{"compound": "orthorhombic BaZrTe3", "space_group": "No. 62", "system": "temperature: 600, bands: hse06, carriers: electrons, doping: 19", "method": "AMSET without the carriers' screening of phonons (r2SCAN's bands fitted to HSE06's, with spin-orbit coupling)", "n-type Seebeck coefficient S (10¹⁹ cm⁻³, 600 K, AMSET) [uV/K]": -343, "peak n-type thermoelectric power factor S²σ at 600 K from AMSET [μW/(cm K²)]": 21.0, "maximum n-type power factor along the best axis at 600 K (AMSET) [μW/(cm K²)]": 26.2, "n-type power factor anisotropy at 600 K (AMSET, best-axis peak over worst-axis value at the same doping)": 1.7, "maximum n-type thermoelectric figure of merit at 600 K for an assumed κ_L": 0.81}
{"compound": "hexagonal Li4B3C5", "space_group": "No. 187", "method": "DFT-r2SCAN", "phonon-limited resistivity at 300 K along the most conductive direction (r2SCAN) [uOhm cm]": 10.34}
{"compound": "hexagonal Mg2Hg", "space_group": "No. 180", "system": "(22-43) facet", "method": "DFT-r2SCAN", "work function Φ [eV]": 3.79}
{"compound": "orthorhombic BaCu2O4", "space_group": "No. 69", "system": "temperature: 300", "method": "Boltzmann equation in r2SCAN+U", "Tr(κ_ph)/3 at 300 K from the phonon Boltzmann equation at the r2SCAN+U level [W/m-K]": 13.49, "smallest principal value of the r2SCAN+U lattice thermal conductivity tensor at 300 K [W/m-K]": 4.23, "lattice thermal conductivity anisotropy κ_max/κ_min at 300 K (r2SCAN+U)": 7.2, "mean relative phonon linewidth at 300 K (r2SCAN+U) [%]": 1.5, "relative contribution of phonon coherences to the lattice thermal conductivity at 300 K (BTE, r2SCAN+U) [%]": 2.00}
{"compound": "orthorhombic CaVO3", "space_group": "No. 62", "method": "DFT-r2SCAN", "width of the transparency window above the lowest plasmon [eV]": 1.55, "spectral width of the hyperbolic region [eV]": 0.00, "metric chroma (C*)": 15, "perceptual lightness L*": 45, "red–green coordinate a*": -1, "CIE b*": -15}
{"compound": "hexagonal CuSbTe2", "space_group": "No. 186", "method": "DFT-r2SCAN", "shear modulus G [GPa]": 22, "Young's modulus [GPa]": 59}
{"compound": "zinc-blende CdO", "system": "temperature: 300", "method": "Boltzmann equation in r2SCAN", "remark": "without scattering by electrons", "Tr(κ_L)/3 (r2SCAN, T = 300 K) [W/m-K]": 15.7, "lowest directional κ_L at 300 K (r2SCAN, phonon BTE) [W/m-K]": 15.72, "κ_L,max/κ_L,min at 300 K (r2SCAN, BTE)": 1.00}
{"compound": "tetragonal TbBeGeH", "space_group": "No. 129", "method": "DFT-r2SCAN", "300 K resistivity of 8-nm-wide square nanowires calculated with the r²SCAN functional [uOhm cm]": 109.6}
{"compound": "Zn4SiAs4", "space_group": "P-43m", "method": "DFT-HSE06", "computed E_gap [eV]": 0.00}
{"compound": "ReSi2", "space_group": "I4/mmm", "system": "(110) surface", "method": "DFT-r2SCAN", "work function Φ [eV]": 4.67, "experiment": "ReSi2 (phase not stated): work function 3.64 eV (thermionic emission)"}
{"compound": "monoclinic SnTa2O6", "space_group": "No. 13", "method": "DFT-r2SCAN", "density [g/cm^3]": 7.27, "formation energy ΔE_cp relative to the most competing phases [meV per atom]": 262, "E_coh [eV/atom]": 6.51}
{"compound": "rhombohedral KYHf3CN4", "space_group": "No. 160", "system": "(10-17) facet", "method": "DFT-r2SCAN", "remark": "may be polar", "surface energy σ [J/m²]": 1.60}
{"compound": "tetragonal TaSiAs", "space_group": "No. 129", "method": "DFT-r2SCAN", "density [g/cm^3]": 9.78, "formation energy ΔE_cp relative to the most competing phases [meV per atom]": -50, "E_coh [eV/atom]": 5.68, "DOS(E_F) [per eV per atom]": 0.24}
{"compound": "tetragonal KBaMgGaSe4", "space_group": "No. 82", "method": "DFT-r2SCAN", "magnetic moment [Bohr magnetons per atom]": 0.00}
{"compound": "monoclinic Cs3CuO3", "space_group": "No. 14", "method": "r2SCAN+U", "E_form [eV/atom]": -1.15}
{"compound": "Au", "space_group": "I-43d", "method": "DFT-r2SCAN", "E_form [eV/atom]": 0.02}